{"compound": "amorphous SiO2/HfO2 gate stack with 75% Ta–25% Dy oxide dipole layer", "method": "r2SCAN", "remark": "a learned potential made the glass", "increase in stack thickness [Å]": 3.14, "energy relative to the crystalline oxide, normalised per cation [eV]": 0.031}
{"compound": "amorphous SiO2/HfO2 gate stack with 75% P–25% Ge oxide dipole layer", "method": "r2SCAN", "remark": "a learned potential made the glass", "increase in stack thickness [Å]": 3.63, "energy relative to the crystalline oxide, normalised per cation [eV]": -0.499}